DFT results

- CaYPt₂ [P4/mmm, no. 123], +0.75% strain applied along the [001] axis: LDA (remark: without LO-TO splitting) highest-frequency Γ mode without LO–TO splitting 247 cm^-1
- YPt₂Zn [P4/mmm, no. 123]: PBEsol (remark: without LO-TO splitting) highest-frequency Γ mode without LO–TO splitting 212 cm^-1
- BAl₃N₃Sb [P3m1, no. 156]: rVV10 (remark: without LO-TO splitting) highest-frequency Γ mode without LO–TO splitting 1085 cm^-1
- ZrHfGeS₆ [P3m1, no. 156]: rVV10 (remark: without LO-TO splitting) highest-frequency Γ mode without LO–TO splitting 352 cm^-1
- Zr₂Ni₂Sn [Cmmm, no. 65], biaxially strained by +1.5% in the (010) plane: HISS (remark: without LO-TO splitting) highest-frequency Γ mode without LO–TO splitting 248 cm^-1
- SrCu4P2 [R-3m], on the lattice of BaCu4P2: PBEsol (remark: without LO-TO splitting) highest-frequency Γ mode without LO–TO splitting 269 cm^-1
- ordered In₁.₅Al₀.₅AsBi [P3m1, no. 156]: PET-OMat-S (machine-learned potential) (remark: without LO-TO splitting) highest-frequency Γ mode without LO–TO splitting 312 cm^-1
- YRhAu₂ [I4/mmm, no. 139]: MACE-MPA-0 (machine-learned potential) (remark: without LO-TO splitting) highest-frequency Γ mode without LO–TO splitting 168 cm^-1